First-principles data

formula & symmetry & case & functional & remark & substitutional energy [eV] \\
\hline
beta-Ga2Se3 & Cc, #9 & bismuth-on-selenium substitution (Bi_{Se}) (site 2 of 3), 1 out of 30 & r2SCAN & - & 2.09 \\
Ni2La2GeSi & P-6m2, #187 & cobalt-on-nickel substitution (Co_{Ni}) (next to 3 Ge), 1 out of 8 & HSE06 & - & 1.48 \\
CuCNS & P6_3mc, #186 & rhenium-on-copper substitution (Re_{Cu}), 1 out of 8 & optB86b-vdW & doubtful: it includes the strain energy of another functional's geometry & 4.05 \\
Ga3In5TeSe7 & P3m1, #156 & aluminum-on-indium substitution (Al_{In}) (site 5 of 5), 1 out of 15 & SevenNet-l3i5+D3(BJ) (machine-learned potential) & - & -0.47 \\
Ta2Ru3Co3 & P-4m2 & Zr substituting for Ta (next to 8 Co and 4 Ru), 1 in 8 & HSE06 & doubtful: it includes the strain energy of another functional's geometry & 0.40 \\
MgAg2SiS4 & I-42m & Bi substituting for Si, 1 in 4 & MS-PBEl & doubtful: it includes the strain energy of another functional's geometry & 2.61 \\
intermetallic AuCu6Sn5 & P-6m2, #187 & platinum-on-copper substitution (Pt_{Cu}) (site 1 of 3), 1 out of 18 & PBEsol & doubtful & -1.15 \\
1T-TiS2 & P-3m1 & Se substituting for Ti, 1 in 9 & LDA & doubtful: it includes the strain energy of another functional's geometry & 5.09 \\